Mg₄Sb₂O₉ [P3̄c1] by GGA-PBE (remark: doubtful) => m_h* (harmonic average over directions) 2.600 m0
K₂Na₂H₄SeS₃ [Cm], +6.75% shear strain between [100] and [010] by GGA-PBE => m_h* (harmonic average over directions) 1.064 m0, strain energy per atom 3.088 meV atom⁻¹, shear stress σ_s 0.623 GPa
fluorite-type SrCl₂, +1% biaxial strain in the (001) plane by GGA-PBE => m_h* (harmonic average over directions) 1.105 m0, strain energy per atom 1.338 meV atom⁻¹, mean biaxial stress (tension positive) 0.727 GPa
rutile TiO2 [P42/mnm], +0.75% shear strain between [100] and [001] by DFT-LDA => m_h* (harmonic average over directions) 2.710 m0, strain energy per atom 0.225 meV atom⁻¹, shear stress σ_s 0.955 GPa [lab value: unstrained TiO2 (anatase, I41/amd): hole mass = 0.8 m_e]
MgZnHf2O6 [R3] by DFT-LDA (remark: doubtful) => m_h* (harmonic average over directions) 2.207 m0
ilmenite-type NaBiO₃, +1.8% shear strain between [11-20] and [1-100] by PBE+D3 (remark: doubtful) => m_h* (harmonic average over directions) 7.335 m0
ordered ZrSe₁.₅S₀.₅ [Cm], +1% biaxial strain in the (100) plane by PBE+D3(BJ) (remark: doubtful: the gap is so narrow that the bands may be inverted) => m_h* (harmonic average over directions) 0.401 m0
C₃Si₂ [R3m], +1% biaxial strain in the (0001) plane by r²SCAN => m_h* (harmonic average over directions) 0.596 m0
MoWS2Se2 [P-6m2] by r²SCAN => m_h* (harmonic average over directions) 0.715 m0
cubic RbZnF₃ by PBE+D3 (remark: doubtful) => m_h* (harmonic average over directions) 1.206 m0
Lu2ZrN2S2 [P-6m2] by vdW-DF-cx => m_h* (harmonic average over directions) 0.232 m0
Ba₂ZnH₆ (barium zinc hydride) [I4/mmm] by WC => m_h* (harmonic average over directions) 0.289 m0
Hf5S6Se4 [Cm], -3% biaxial strain in the (001) plane, other dimensions held by rev-vdW-DF2 (remark: doubtful: the gap is so narrow that the bands may be inverted) => m_h* (harmonic average over directions) 0.262 m0
Cs₂S₃ (cesium sulfide) [Cmc2₁] by r²SCAN+D3(BJ) => m_h* (harmonic average over directions) 3.754 m0
LuTaO4 [P-4m2] by AM05 => m_h* (harmonic average over directions) 1.341 m0
YSc₂InN₄ (yttrium scandium indium nitride) [R3m], -3.6% biaxial strain in the (0001) plane by DFT-LDA => m_h* (harmonic average over directions) 0.401 m0
ScGa₃O₆ (scandium gallium oxide) [P3̄m1] by GGA-PBE => m_h* (harmonic average over directions) 0.701 m0
MgCdCl4 [P2/m] by GLLB-SC (remark: doubtful) => m_h* (harmonic average over directions) 1.440 m0
NaHZnSiO₄ [P2₁2₁2₁], +1.5% biaxial strain in the (100) plane by PBE+D3(BJ) (remark: doubtful: the k-points may have missed a band edge, or a crossing of bands) => m_h* (harmonic average over directions) 3.821 m0
HfSnSi₂O₈ [I4̄m2] by GGA-PBEsol => m_h* (harmonic average over directions) 2.232 m0
luzonite Ga₀.₇₅Al₀.₂₅As, +2.4% biaxial strain in the (001) plane, other dimensions held by RPBE+D4 => m_h* (harmonic average over directions) 0.109 m0, strain energy per atom 12.38 meV atom⁻¹, mean biaxial stress (tension positive) 3.519 GPa
Zr₃PtS₈ (zirconium platinum sulfide) [R3̄m], -1% biaxial strain in the (11-20) plane by GFN1-xTB (tight binding) => m_h* (harmonic average over directions) 1.177 m0
YAl₄N₅ (yttrium aluminum nitride) [I4/mmm] by r²SCAN+rVV10 => m_h* (harmonic average over directions) 0.325 m0
LiGe₃P₃ [Pmc2₁] by GGA-PBEsol => m_h* (harmonic average over directions) 0.356 m0
HfSnSSe₃ [P3m1] by PBE+D3(BJ) => m_h* (harmonic average over directions) 0.506 m0
ordered Hf₀.₂₅Zr₀.₂₅Ti₀.₅O₂ [Cmm2], +1% uniaxial strain along [100] by AM05 => m_h* (harmonic average over directions) 2.672 m0, strain energy per atom 1.171 meV atom⁻¹, stress along the uniaxial loading direction (positive for tension) 3.692 GPa
MgCdZn₄O₆ (magnesium cadmium zinc oxide) [Cm], -2.4% uniaxial strain along [010] by GGA-PBE => m_h* (harmonic average over directions) 0.486 m0, strain energy per atom 2.611 meV atom⁻¹, stress along the uniaxial loading direction (positive for tension) -2.638 GPa
Hf₂ZrS₆ (hafnium zirconium sulfide) [P3̄m1], +3% shear strain between [11-20] and [1-100] by optB88-vdW => m_h* (harmonic average over directions) 0.699 m0, strain energy per atom 3.761 meV atom⁻¹, shear stress σ_s 1.823 GPa
cubic perovskite BaTiO₃ by GGA-PBE (remark: doubtful) => m_h* (harmonic average over directions) 1.148 m0
LaYAl2O6 [R32], +1.2% uniaxial strain along [11-20] by vdW-DF-cx (remark: doubtful: the cells may differ in a second way, such as a distortion that only some of them made, so their differences needn't come from the stated change) => m_h* (harmonic average over directions) 1.056 m0
ordered Mg₀.₅Zn₀.₅Sc₂O₄ [F4̄3m] by GGA-PBEsol => m_h* (harmonic average over directions) 1.060 m0
cubic perovskite PbSnO₃ [Pm3̄m], +1% uniaxial strain along [001] by GGA-PBEsol (remark: doubtful) => m_h* (harmonic average over directions) 1.422 m0